DFT results

r²SCAN+rVV10 run on Ta(110) on top of SrO(001) (remark: this method failed a lab check: a work of adhesion's change between two substrates) finished: W_sep = 1.20 J m-2, work of adhesion (capped at twice the metal surface energy) = 1.20 J m-2, Young contact angle θY = 125 degrees
r²SCAN+rVV10 run on Cu₃Au(111) on top of polar orthorhombic hafnia-type ZrO₂(100) (remark: this method failed a lab check: a work of adhesion's change between two substrates) finished: W_sep = 0.74 J m-2, work of adhesion (capped at twice the metal surface energy) = 0.74 J m-2, Young contact angle θY = 123 degrees
HSE06 + spin-orbit coupling run on Al₀.₁₈₇₅Ga₀.₈₁₂₅N/Al₀.₉₃₇₅Ga₀.₀₆₂₅N heterostructure, strained to AlN (0001) (remark: this method failed a lab check: barrier for holes) finished: valence band offset Ev(first layer) − Ev(second layer) = 0.709 eV
HSE06 run on interfacial antimony impurity on silicon lattice sites, NiSi₂(110) on Si(110), 2D concentration of 1.59×10¹⁴ atoms per cm² (remark: a nearly equal site gives another shift; an idealized interface; the same calculation in r2SCAN failed its lab check) finished: Schottky barrier height for electrons, φBn = 0.32 eV, φB,p = 0.83 eV
r²SCAN with HSE06 band edges run on crystalline Sc/amorphous Al₂O₃ interface, with 7 interfacial O atoms per nm² (remark: a learned potential made the glass; doubtful) finished: Schottky barrier to the valence band = 5.201 eV
r²SCAN+rVV10 run on Ta(110) on top of PdCoO₂(01−12) (remark: this method failed its lab check) finished: W_sep = 3.99 J m-2, work of adhesion (capped at twice the metal surface energy) = 3.99 J m-2, Young contact angle θY = 67 degrees
r²SCAN with HSE06 band edges run on ZnSe(001) with a K overlayer (remark: this method failed a lab check: a barrier's change between two contacts on one III–V crystal; this method failed a lab check: a barrier's change between two nitrides or other such compounds on Si or Ge) finished: Schottky barrier to the conduction band = 1.67 eV, Schottky barrier to the valence band = 0.62 eV
r²SCAN+rVV10 run on Rh(001) on top of polar orthorhombic hafnia-type HfO₂(210) finished: film–substrate separation = 1.67 angstrom
r²SCAN+rVV10 run on I-42d ZnCN2(110) on Pbca ZnSb(010) finished: W_sep = 0.43 J m-2, shortest nearest-neighbor distance across the interface = 2.04 angstrom, interfacial dipole = 0.36 eV
a dielectric-dependent hybrid + spin-orbit coupling run on CaHfO₃/LaGaO₃ heterostructure, strained to SrTiO₃ (001) finished: valence band offset Ev(first layer) − Ev(second layer) = -0.255 eV, computed band gap of the first layer = 6.712 eV, computed band gap of the second layer = 5.777 eV
r²SCAN+rVV10 run on cubic HfN(100) covered by ferroelectric orthorhombic HfO₂(100) (remark: this method missed its lab check) finished: film-normal component of the film material's bulk static dielectric tensor = 18.5, bulk ε∞,zz of the film material (z along the film normal) = 4.67
HSE06 + spin-orbit coupling run on Al₀.₀₆₂₅Ga₀.₉₃₇₅N/Al₀.₅Ga₀.₅N heterostructure, strained to GaN (0001) (remark: this method failed a lab check: barrier for holes) finished: valence band offset Ev(first layer) − Ev(second layer) = 0.284 eV
r²SCAN+rVV10 with HSE06 band edges run on P63/mmc Hf(10-10) on C2/m As2Te3(100) (remark: this method failed a lab check: a barrier's change between two metals on one substrate) finished: Schottky barrier to the conduction band = 0.03 eV, Schottky barrier to the valence band = 0.63 eV
a dielectric-dependent hybrid + spin-orbit coupling run on CaHfO₃/Ba₀.₅Pb₀.₅SnO₃ heterostructure, strained to CaHfO₃ (001) (remark: this method failed a lab check: barrier for electrons) finished: conduction band offset Ec(second layer) − Ec(first layer) = -3.002 eV
r²SCAN with HSE06 band edges run on crystalline Mo₃TiN₄/amorphous ZrO₂ interface, with 2 interfacial O atoms per nm² (remark: a learned potential made the glass; doubtful) finished: Schottky barrier to the valence band = 3.723 eV
r²SCAN+rVV10 run on zircon-type YVO₄(100) covered by trigonal Ge₂Sb₂Te₅(0001) finished: W_sep = 0.31 J m-2, shortest nearest-neighbor distance across the interface = 3.13 angstrom, interfacial dipole = -0.22 eV
r²SCAN+rVV10 with HSE06 band edges run on Cu(001) on top of polar orthorhombic hafnia-type ZrO₂(210) finished: Schottky barrier to the conduction band = 2.07 eV [lab value: Cu on ZrO2: Schottky barrier for electrons 3.25 eV (ALD film on (100) Si, internal photoemission)]
r2SCAN run on c-BN(001) with a Ti₃Ga overlayer finished: interfacial energy per unit area (γ_int) = 1.36 J m-2
r2SCAN run on SiGe(100) with a VSi₂ overlayer finished: interfacial energy per unit area (γ_int) = 1.67 J m-2
a dielectric-dependent hybrid + spin-orbit coupling run on LaInO₃/BaSnO₃ heterostructure, strained to LaInO₃ (001) finished: valence band offset Ev(first layer) − Ev(second layer) = 0.551 eV, computed band gap of the first layer = 4.780 eV, computed band gap of the second layer = 3.041 eV
r²SCAN+rVV10 run on chalcopyrite CuAlTe₂(110) covered by chalcopyrite AgGaTe₂(110) (remark: not checked against measurements) finished: valence band offset Ev(film) − Ev(substrate) = -0.09 eV, conduction band offset Ec(film) − Ec(substrate) = -1.04 eV
r²SCAN with HSE06 band edges run on Ge(110) with a ZrPd₃ overlayer (remark: this method failed its lab check) finished: Schottky barrier to the conduction band = 0.52 eV, Schottky barrier to the valence band = 0.13 eV
r2SCAN run on CaLu on amorphous Al2O3 (remark: a learned potential made the glass) finished: work function of the metal surface exposed by separating the interface = 2.833 eV, unrelaxed W_sep = 3.058 J m-2
r²SCAN with HSE06 band edges run on AlGaN₂(10-10) with a MoSi₂ overlayer (remark: this method failed its lab check) finished: Schottky barrier to the conduction band = 1.42 eV, Schottky barrier to the valence band = 2.77 eV
r²SCAN+rVV10 run on cubic C(111) covered by α-Ga(001) finished: shortest nearest-neighbor distance across the interface = 2.01 angstrom
r²SCAN with HSE06 band edges run on SbW/amorphous Al₂O₃ interface (remark: a learned potential made the glass; doubtful) finished: Schottky barrier to the valence band = 3.698 eV
r²SCAN+rVV10 run on tetragonal WSi₂(001) covered by monoclinic HfZrO₄(001) (remark: this method missed its lab check) finished: out-of-plane high-frequency dielectric constant of the film = 4.80
HSE06 + spin-orbit coupling run on In0.6875Al0.3125As0.1875P0.8125/InAs0.5P0.5 on InP(110) finished: conduction band offset Ec(second layer) − Ec(first layer) = -0.408 eV, valence band offset Ev(first layer) − Ev(second layer) = -0.343 eV, computed band gap of the first layer = 1.611 eV, computed band gap of the second layer = 0.860 eV
r²SCAN+rVV10 run on Pm-3m TbMg(100) on P63/mmc PtSn(10-10) finished: W_sep = 2.98 J m-2, shortest nearest-neighbor distance across the interface = 2.72 angstrom, contact potential difference (CPD) = -1.61 eV
r2SCAN run on amorphous ZrO₂ on SiGe (remark: a learned potential made the glass; this method failed its lab check) finished: insulator mass density ρ = 5.262 g/cm^3, insulator's high-frequency relative permittivity ε∞ = 4.525
r²SCAN+rVV10 with HSE06 band edges run on high-temperature BaSiO₃(001) covered by hexagonal BN(0001) finished: valence band offset Ev(film) − Ev(substrate) = 1.09 eV, conduction band offset Ec(film) − Ec(substrate) = 0.15 eV
r²SCAN+rVV10 with HSE06 band edges run on B3 BeTe(110) contacted by orthorhombic ScSi(010) (remark: this method failed a lab check: a barrier's change between two metals on one substrate) finished: Schottky barrier to the conduction band = 1.26 eV, Schottky barrier to the valence band = 1.12 eV